Relaxed structures from a DFT study of the reaction Ti(NMe2)4 → Ti(NMe2)3* + NMe2* (dissociative adsorption) on bare Pd(111)

They can include metastable forms and reference structures, such as a clean host or a free molecule. Learned potentials proposed many of the starting structures, and made any amorphous part.

A slab (C8H24N4Pd64Ti, net moment 23.7 μB), relaxed in r2SCAN+rVV10 with the first 32 atoms held:
101
Lattice="11.0037 0 0 -5.5019 9.5295 0 0 0 25" pbc="T T F"
Pd 0 1.589 6
Pd 2.751 1.589 6
Pd 5.503 1.589 6
Pd 8.254 1.589 6
Pd -1.375 3.971 6
Pd 1.375 3.971 6
Pd 4.127 3.971 6
Pd 6.878 3.971 6
Pd -2.751 6.354 6
Pd 0 6.354 6
Pd 2.751 6.354 6
Pd 5.503 6.354 6
Pd -4.127 8.736 6
Pd -1.376 8.736 6
Pd 1.375 8.736 6
Pd 4.127 8.736 6
Pd 1.375 0.794 8.246
Pd 4.127 0.794 8.246
Pd 6.878 0.794 8.246
Pd 9.629 0.794 8.246
Pd 0 3.177 8.246
Pd 2.751 3.177 8.246
Pd 5.503 3.177 8.246
Pd 8.254 3.177 8.246
Pd -1.375 5.559 8.246
Pd 1.375 5.559 8.246
Pd 4.127 5.559 8.246
Pd 6.878 5.559 8.246
Pd -2.751 7.942 8.246
Pd 0 7.942 8.246
Pd 2.751 7.942 8.246
Pd 5.503 7.942 8.246
Pd -1.372 7.151 10.45
Pd -1.373 2.38 10.458
Pd 1.383 2.379 10.45
Pd 4.13 2.388 10.458
Pd 6.876 2.378 10.453
Pd -2.749 4.763 10.459
Pd 0.003 4.763 10.457
Pd 2.76 4.792 10.498
Pd 5.5 4.79 10.496
Pd 1.406 7.136 10.496
Pd 6.853 7.136 10.492
Pd -2.755 9.524 10.457
Pd 0.009 9.525 10.458
Pd 2.775 9.512 10.494
Pd 5.484 9.51 10.493
Pd 4.128 7.147 10.661
Pd 0.017 1.608 12.69
Pd 2.764 1.58 12.717
Pd 5.5 1.58 12.722
Pd 8.243 1.609 12.699
Pd 1.367 3.943 12.69
Pd 4.134 3.933 12.703
Pd 6.896 3.939 12.698
Pd -1.372 3.965 12.724
Pd -2.719 6.349 12.688
Pd -0.022 6.349 12.688
Pd -4.093 8.748 12.698
Pd -1.37 8.742 12.717
Pd 1.354 8.75 12.698
Pd 5.541 6.324 12.935
Pd 4.129 8.771 12.938
Pd 2.732 6.334 12.961
H -3.018 6.208 14.941
H -0.242 1.412 14.953
H 1.386 4.242 14.982
N 5.878 6.14 15.05
H 0.246 6.223 14.981
H 3.139 4.144 15.149
N 2.352 6.117 15.107
H 1.042 7.788 15.139
N 4.14 9.153 15.052
H 8.425 1.347 15.187
H 4.996 4.215 15.206
H 6.753 4.221 15.18
Ti 4.107 7.126 15.237
H -3.783 7.784 15.167
H 2.033 9.361 15.208
H -4.767 9.485 15.17
C -0.206 0.426 15.457
C 2.263 4.702 15.476
C -3.85 6.733 15.451
C 1.084 6.753 15.473
C 8.448 0.309 15.559
C 5.869 4.764 15.555
H -0.223 0.61 16.539
H -3.693 6.623 16.531
H 2.135 4.576 16.56
H 0.91 6.711 16.556
H 8.461 0.323 16.658
H 5.892 4.766 16.655
N 4.1 7.119 17.194
H 5.937 8.171 17.212
H 2.328 6.111 17.726
C 5.203 7.748 17.895
C 3.185 6.595 18.18
H 5.727 7.027 18.541
H 4.849 8.561 18.547
H 3.681 5.859 18.831
H 2.809 7.395 18.838

A slab (C8H24N4Pd64Ti, net moment 22.2 μB), relaxed in r2SCAN+rVV10 with the first 32 atoms held:
101
Lattice="11.0037 0 0 -5.5019 9.5295 0 0 0 25" pbc="T T F"
Pd 0 1.589 6
Pd 2.751 1.589 6
Pd 5.503 1.589 6
Pd 8.254 1.589 6
Pd -1.375 3.971 6
Pd 1.375 3.971 6
Pd 4.127 3.971 6
Pd 6.878 3.971 6
Pd -2.751 6.354 6
Pd 0 6.354 6
Pd 2.751 6.354 6
Pd 5.503 6.354 6
Pd -4.127 8.736 6
Pd -1.376 8.736 6
Pd 1.375 8.736 6
Pd 4.127 8.736 6
Pd 1.375 0.794 8.246
Pd 4.127 0.794 8.246
Pd 6.878 0.794 8.246
Pd 9.629 0.794 8.246
Pd 0 3.177 8.246
Pd 2.751 3.177 8.246
Pd 5.503 3.177 8.246
Pd 8.254 3.177 8.246
Pd -1.375 5.559 8.246
Pd 1.375 5.559 8.246
Pd 4.127 5.559 8.246
Pd 6.878 5.559 8.246
Pd -2.751 7.942 8.246
Pd 0 7.942 8.246
Pd 2.751 7.942 8.246
Pd 5.503 7.942 8.246
Pd 2.752 0 10.472
Pd 8.254 0.002 10.505
Pd 1.376 2.384 10.465
Pd 4.128 2.385 10.464
Pd 6.896 2.37 10.505
Pd 9.614 2.369 10.503
Pd -2.75 4.764 10.471
Pd -0.001 4.76 10.463
Pd 2.753 4.789 10.507
Pd 5.507 4.76 10.464
Pd -4.126 7.147 10.465
Pd -1.373 7.147 10.466
Pd 1.386 7.145 10.498
Pd 4.119 7.147 10.501
Pd 0.007 9.524 10.474
Pd 5.499 9.523 10.473
Pd 0.027 1.582 12.713
Pd 2.755 1.585 12.732
Pd 5.483 1.584 12.714
Pd -1.373 3.975 12.72
Pd 1.378 3.961 12.722
Pd 4.132 3.961 12.723
Pd 6.879 3.975 12.723
Pd -2.749 6.354 12.729
Pd -0.017 6.356 12.71
Pd 5.524 6.355 12.712
Pd -4.122 8.734 12.727
Pd -1.376 8.732 12.726
Pd 1.376 8.731 12.785
Pd 4.13 8.738 12.789
Pd 8.251 1.566 12.87
Pd 2.759 6.37 12.867
H -0.234 9.399 14.85
N 8.288 1.423 14.94
N 2.737 6.491 14.94
H 5.749 8.063 14.865
H -0.604 1.569 15.071
H 6.206 1.791 15.096
H -1.46 3.135 15.066
H 1.49 4.773 15.063
H 4.823 6.13 15.087
H 0.627 6.336 15.079
Ti 2.761 8.72 15.115
H 3.811 4.682 15.24
H 7.222 3.233 15.264
C 9.501 2.089 15.419
C 1.529 5.818 15.421
C 7.151 2.159 15.498
C 3.879 5.754 15.487
H -0.808 8.119 15.927
C 5.679 8.436 15.896
C -0.168 9.014 15.877
H -4.686 9.331 15.959
N 1.197 8.697 16.233
N 4.312 8.75 16.25
H 9.505 2.114 16.517
H 1.53 5.786 16.519
H 4.906 0.241 16.553
H 7.138 2.041 16.593
H 3.895 5.858 16.583
H 6.104 7.673 16.566
C 1.249 8.171 17.584
C 4.256 9.272 17.602
H 10.526 0.514 17.747
H 0.48 7.399 17.724
H 8.789 0.192 17.822
H 2.216 7.721 17.807
H 4.446 8.483 18.345
H 1.055 8.959 18.327

A slab (C8H24N4Pd64Ti, net moment 23.7 μB), relaxed in r2SCAN+rVV10 with the first 32 atoms held:
101
Lattice="11.0037 0 0 -5.5019 9.5295 0 0 0 25" pbc="T T F"
Pd 0 1.588 6
Pd 2.751 1.588 6
Pd 5.502 1.588 6
Pd 8.254 1.588 6
Pd -1.376 3.971 6
Pd 1.376 3.971 6
Pd 4.127 3.971 6
Pd 6.878 3.971 6
Pd -2.751 6.354 6
Pd 0 6.354 6
Pd 2.751 6.354 6
Pd 5.502 6.354 6
Pd -4.127 8.736 6
Pd -1.376 8.736 6
Pd 1.376 8.736 6
Pd 4.127 8.736 6
Pd 1.376 0.794 8.246
Pd 4.127 0.794 8.246
Pd 6.878 0.794 8.246
Pd 9.629 0.794 8.246
Pd 0 3.177 8.246
Pd 2.751 3.177 8.246
Pd 5.502 3.177 8.246
Pd 8.254 3.177 8.246
Pd -1.376 5.56 8.246
Pd 1.376 5.56 8.246
Pd 4.127 5.56 8.246
Pd 6.878 5.56 8.246
Pd -2.751 7.942 8.246
Pd 0 7.942 8.246
Pd 2.751 7.942 8.246
Pd 5.502 7.942 8.246
Pd 2.754 0.004 10.45
Pd 5.501 4.762 10.449
Pd 1.372 2.378 10.458
Pd 4.136 2.378 10.457
Pd 6.902 2.364 10.49
Pd 9.611 2.365 10.496
Pd -2.746 4.763 10.458
Pd 0.008 4.761 10.453
Pd 2.754 4.771 10.458
Pd -4.123 7.146 10.457
Pd -1.371 7.145 10.458
Pd 1.383 7.172 10.496
Pd 4.124 7.176 10.498
Pd 0.03 9.518 10.491
Pd 5.477 9.519 10.498
Pd 8.255 0 10.662
Pd 0.036 1.604 12.703
Pd 2.758 1.595 12.718
Pd 5.483 1.6 12.694
Pd -1.353 3.992 12.7
Pd 1.389 3.964 12.722
Pd 4.125 3.962 12.718
Pd 6.873 3.99 12.689
Pd -2.741 6.348 12.724
Pd -0.006 6.324 12.7
Pd 2.756 6.315 12.703
Pd 5.523 6.324 12.688
Pd -4.09 8.733 12.688
Pd -1.394 8.731 12.689
Pd 8.265 1.625 12.938
Pd 1.351 8.707 12.938
Pd 4.161 8.717 12.958
H 7.135 3.792 14.956
H 5.508 6.625 14.977
H -4.357 8.609 14.977
H -1.092 8.587 14.952
H 0.346 0.643 15.142
N 8.258 2.006 15.052
H 3.755 6.526 15.147
N 1.016 8.521 15.052
N 4.541 8.499 15.106
H 5.175 0.636 15.169
H -0.639 2.225 15.194
H 6.161 2.334 15.173
H -1.538 3.734 15.199
H 0.137 6.604 15.194
H 1.894 6.594 15.199
Ti 2.787 9.509 15.234
C 7.102 2.806 15.459
C 4.631 7.084 15.473
C -5.196 9.136 15.472
C -0.259 9.115 15.456
C -1.552 2.692 15.559
C 1.026 7.145 15.558
H 7.12 2.989 16.542
H -0.41 9.008 16.538
H 4.762 6.956 16.556
H -5.019 9.091 16.555
H 9.447 2.693 16.658
H 1.017 7.148 16.658
H 6.458 1.028 17.22
N 2.792 9.504 17.193
H 4.565 8.494 17.719
C 7.193 0.601 17.898
C 3.706 8.972 18.175
H 1.167 9.407 18.543
H 7.55 1.41 18.554
H 9.58 0.236 18.841
H 3.209 8.228 18.818

A slab (C8H24N4Pd64Ti, net moment 22.8 μB), relaxed in r2SCAN+rVV10 with the first 32 atoms held:
101
Lattice="11.0037 0 0 -5.5019 9.5295 0 0 0 25" pbc="T T F"
Pd 0 1.589 6
Pd 2.751 1.589 6
Pd 5.503 1.589 6
Pd 8.254 1.589 6
Pd -1.375 3.971 6
Pd 1.375 3.971 6
Pd 4.127 3.971 6
Pd 6.878 3.971 6
Pd -2.751 6.354 6
Pd 0 6.354 6
Pd 2.751 6.354 6
Pd 5.503 6.354 6
Pd -4.127 8.736 6
Pd -1.376 8.736 6
Pd 1.375 8.736 6
Pd 4.127 8.736 6
Pd 1.375 0.794 8.246
Pd 4.127 0.794 8.246
Pd 6.878 0.794 8.246
Pd 9.629 0.794 8.246
Pd 0 3.177 8.246
Pd 2.751 3.177 8.246
Pd 5.503 3.177 8.246
Pd 8.254 3.177 8.246
Pd -1.375 5.559 8.246
Pd 1.375 5.559 8.246
Pd 4.127 5.559 8.246
Pd 6.878 5.559 8.246
Pd -2.751 7.942 8.246
Pd 0 7.942 8.246
Pd 2.751 7.942 8.246
Pd 5.503 7.942 8.246
Pd 5.501 4.756 10.44
Pd -4.109 7.146 10.444
Pd -1.371 2.392 10.497
Pd 1.381 2.397 10.497
Pd 4.125 2.387 10.464
Pd 6.878 2.369 10.458
Pd -2.737 4.755 10.48
Pd -1.354 7.135 10.476
Pd 1.381 7.126 10.492
Pd 4.117 7.14 10.471
Pd -2.748 9.528 10.459
Pd -0.001 9.523 10.456
Pd 2.762 9.52 10.468
Pd 5.482 9.513 10.512
Pd 0.001 4.737 10.56
Pd 2.736 4.792 10.577
Pd 5.572 6.315 12.648
Pd 2.787 1.55 12.714
Pd 0.02 1.56 12.715
Pd 5.505 1.563 12.73
Pd 8.241 1.55 12.702
Pd 4.177 3.938 12.73
Pd 6.853 3.937 12.693
Pd -2.728 6.364 12.705
Pd -4.078 8.728 12.723
Pd -1.364 8.721 12.739
Pd 1.339 8.74 12.676
Pd 0.021 6.35 12.798
Pd 4.182 8.725 12.811
Pd -1.442 3.933 12.864
Pd 1.461 3.94 12.887
Pd 2.825 6.395 12.898
N 3.574 7.69 14.498
Ti -0.05 4.987 14.804
H 5.378 6.593 14.775
H 1.777 8.788 14.793
N -1.777 3.978 15.046
H 0.787 1.8 15.075
N 1.531 3.781 15.113
H -2.818 5.826 15.114
H 9.837 1.963 15.233
H 7.152 4.385 15.185
H -0.809 8.043 15.151
H 8.096 2.227 15.345
H 3.616 4.097 15.304
C 4.68 7.233 15.339
H 2.522 1.936 15.352
H 2.619 5.549 15.446
C 2.622 8.375 15.366
C 8.115 4.809 15.516
C 1.549 2.399 15.579
C 9.078 2.642 15.618
C 2.667 4.491 15.701
H 5.246 8.089 15.731
H 3.109 9.201 15.902
H 2.211 7.672 16.105
N -0.173 6.324 16.164
H 4.301 6.654 16.193
C -0.701 7.666 16.176
H 8.117 4.858 16.615
H 1.394 2.353 16.669
H 9.14 2.682 16.717
H -1.689 7.703 16.661
H -0.039 8.353 16.724
H 2.67 4.373 16.795
H 0.336 4.742 17.465
C 0.036 5.797 17.498
H 0.827 6.344 18.032
H -0.879 5.861 18.104

A slab (C8H24N4Pd64Ti, net moment 22.6 μB), relaxed in r2SCAN+rVV10 with the first 32 atoms held:
101
Lattice="11.0037 0 0 -5.5019 9.5295 0 0 0 25" pbc="T T F"
Pd 0 1.589 6
Pd 2.751 1.589 6
Pd 5.503 1.589 6
Pd 8.254 1.589 6
Pd -1.375 3.971 6
Pd 1.375 3.971 6
Pd 4.127 3.971 6
Pd 6.878 3.971 6
Pd -2.751 6.354 6
Pd 0 6.354 6
Pd 2.751 6.354 6
Pd 5.503 6.354 6
Pd -4.127 8.736 6
Pd -1.376 8.736 6
Pd 1.375 8.736 6
Pd 4.127 8.736 6
Pd 1.375 0.794 8.246
Pd 4.127 0.794 8.246
Pd 6.878 0.794 8.246
Pd 9.629 0.794 8.246
Pd 0 3.177 8.246
Pd 2.751 3.177 8.246
Pd 5.503 3.177 8.246
Pd 8.254 3.177 8.246
Pd -1.375 5.559 8.246
Pd 1.375 5.559 8.246
Pd 4.127 5.559 8.246
Pd 6.878 5.559 8.246
Pd -2.751 7.942 8.246
Pd 0 7.942 8.246
Pd 2.751 7.942 8.246
Pd 5.503 7.942 8.246
Pd 8.247 0.009 10.446
Pd 4.126 2.38 10.443
Pd 6.881 2.392 10.448
Pd 0.015 0.006 10.456
Pd -1.372 2.394 10.462
Pd 1.378 2.389 10.464
Pd -2.747 4.787 10.486
Pd -0.003 4.78 10.479
Pd 2.74 4.774 10.472
Pd 5.503 4.782 10.476
Pd 1.394 7.132 10.526
Pd 4.129 7.148 10.476
Pd -2.738 9.511 10.501
Pd -0.01 9.516 10.474
Pd 6.864 7.122 10.588
Pd -1.39 7.153 10.566
Pd 4.118 3.921 12.65
Pd 0 1.618 12.729
Pd 2.731 1.615 12.71
Pd 5.528 1.621 12.688
Pd 8.258 1.613 12.714
Pd -1.361 3.968 12.714
Pd 1.368 3.962 12.745
Pd 6.868 3.961 12.7
Pd -4.135 8.786 12.743
Pd 1.397 8.754 12.698
Pd 4.128 8.817 12.671
Pd 0.047 6.334 12.806
Pd 2.755 6.359 12.827
Pd -2.806 6.333 12.899
Pd 5.439 6.41 12.869
Pd -1.351 8.812 12.862
N 4.021 6.294 14.483
H 4.431 4.215 14.713
Ti -0.996 7.027 14.821
H 3.788 8.374 14.837
N -2.739 6.074 15.037
H 5.882 1.024 15.079
H -1.85 4.152 15.073
H 1.044 8.911 15.13
N -1.076 9.01 15.083
H 2.392 0.023 15.285
H 7.392 4.161 15.26
C 4.018 5.068 15.281
H -3.959 7.773 15.328
H 3.531 1.361 15.378
C 3.787 7.421 15.386
C 5.727 0.014 15.495
H 0.692 4.63 15.467
C -2.687 4.697 15.525
H 3.006 4.809 15.601
C 3.374 0.31 15.662
H 6.295 6.236 15.721
C -3.773 6.796 15.772
H 2.814 7.312 15.887
H 4.639 5.192 16.181
H 4.567 7.467 16.158
N -0.099 6.35 16.38
C 0.519 5.045 16.467
H 5.788 0.074 16.592
H -2.571 4.689 16.619
H 3.383 0.247 16.761
H -3.492 6.908 16.832
H -0.106 4.335 17.029
H 1.485 5.107 16.989
H -0.821 7.888 17.621
C -0.27 6.947 17.686
H 0.7 7.157 18.164
H -0.825 6.278 18.362

A slab (C8H24N4Pd64Ti, net moment 22.9 μB), relaxed in r2SCAN+rVV10 with the first 32 atoms held:
101
Lattice="11.0037 0 0 -5.5019 9.5295 0 0 0 25" pbc="T T F"
Pd 0 1.588 6
Pd 2.751 1.588 6
Pd 5.502 1.588 6
Pd 8.254 1.588 6
Pd -1.376 3.971 6
Pd 1.376 3.971 6
Pd 4.127 3.971 6
Pd 6.878 3.971 6
Pd -2.751 6.354 6
Pd 0 6.354 6
Pd 2.751 6.354 6
Pd 5.502 6.354 6
Pd -4.127 8.736 6
Pd -1.376 8.736 6
Pd 1.376 8.736 6
Pd 4.127 8.736 6
Pd 1.376 0.794 8.246
Pd 4.127 0.794 8.246
Pd 6.878 0.794 8.246
Pd 9.629 0.794 8.246
Pd 0 3.177 8.246
Pd 2.751 3.177 8.246
Pd 5.502 3.177 8.246
Pd 8.254 3.177 8.246
Pd -1.376 5.56 8.246
Pd 1.376 5.56 8.246
Pd 4.127 5.56 8.246
Pd 6.878 5.56 8.246
Pd -2.751 7.942 8.246
Pd 0 7.942 8.246
Pd 2.751 7.942 8.246
Pd 5.502 7.942 8.246
Pd 0.009 0 10.441
Pd 2.763 0.015 10.477
Pd 8.246 0 10.467
Pd -1.371 2.378 10.461
Pd 1.398 2.388 10.501
Pd 6.871 2.378 10.459
Pd 0.017 4.745 10.468
Pd 5.491 4.748 10.491
Pd -2.745 4.755 10.465
Pd -1.375 7.14 10.45
Pd 1.388 7.139 10.478
Pd 4.123 7.133 10.481
Pd 6.881 7.136 10.453
Pd 0.026 9.514 10.512
Pd 4.107 2.393 10.554
Pd 2.772 4.794 10.589
Pd 4.172 8.757 12.647
Pd -0.019 1.588 12.704
Pd 5.519 1.568 12.719
Pd 8.258 1.595 12.718
Pd -1.372 3.949 12.737
Pd 6.91 3.962 12.709
Pd -2.751 6.326 12.728
Pd -0.046 6.3 12.675
Pd 5.525 6.356 12.717
Pd -4.128 8.682 12.689
Pd -1.387 8.692 12.702
Pd 1.368 3.955 12.812
Pd 1.351 8.733 12.809
Pd 2.731 1.501 12.874
Pd 4.179 4.009 12.892
Pd 2.702 6.4 12.902
N 2.018 7.738 14.497
H 3.859 8.782 14.745
Ti 2.518 3.237 14.824
H 0.182 6.716 14.817
N 2.509 1.239 15.056
H 0.388 1.274 15.116
H 5.689 2.363 15.084
N 4.353 4.004 15.116
H -0.513 4.126 15.153
H -4.392 9.183 15.186
H 4.557 0.754 15.257
H 6.446 3.932 15.35
H 5.121 5.971 15.3
C 2.969 8.479 15.322
C 0.957 7.257 15.379
H -2.048 8.911 15.355
C 1.228 0.698 15.52
H 3.366 5.83 15.453
C 3.585 0.438 15.634
C 5.558 3.326 15.584
C 4.309 5.344 15.703
H 2.504 9.388 15.727
H 0.481 8.096 15.906
H 1.372 6.566 16.127
N 1.29 3.809 16.17
C -0.132 4.041 16.179
H 3.309 7.863 16.167
H 1.183 0.723 16.619
H 3.573 0.507 16.733
H -0.669 3.22 16.678
H 5.523 3.174 16.675
H -0.382 4.971 16.712
H 4.419 5.29 16.796
H 2.914 3.458 17.47
C 1.851 3.728 17.504
H 1.775 4.688 18.036
H 1.338 2.969 18.113
